second transition state of Sn-O bond breaking during aqueous etching of SnO$_2$ with HF (modeled by the Sn(OH)$_2$F-OSn(OH)$_3$ cluster), 3 further explicit waters, etchant at 1 mol/L, a path on which the metal first binds the new group; at this point: Sn-O breaks and H transfer | ωB97M-V/SMD//B3LYP-D4 | Wiberg bond index (WBI) for the Sn-O bond to the departing group: 0.05 | intrinsic atomic orbital partial charge on the central tin atom: 2.03 e | partial charge on the leaving oxygen from intrinsic atomic orbital analysis: -0.89 e
TS1 (Sn(OH)-OSnOH + HF, Sn–O cleavage, SnO cluster model, aq.), 3 further explicit waters, etchant at 1 mol/L, a path on which the metal first binds the new group; at this point: Sn-F forms | ωB97M-V/SMD//B3LYP-D4 | Wiberg bond index (WBI) for the Sn-O bond to the departing group: 0.47 | intrinsic atomic orbital partial charge on the central tin atom: 1.16 e | partial charge on the leaving oxygen from intrinsic atomic orbital analysis: -0.87 e | forming-bond Sn–F Wiberg index: 0.12
the first transition state in the aqueous cleavage of the Sn-O bond of Sn(OH)3-OZn(OH)(H2O)2 (a cluster model of an oxide of In, Ga, Zn or Sn, such as IGZO or ITO) by HF2⁻, 3 further explicit waters, etchant at 1 mol/L, a path on which the metal first binds the new group; at this point: Sn-F forms | ωB97M-V/SMD//B3LYP-D4 | Wiberg bond index (WBI) for the Sn-O bond to the departing group: 0.51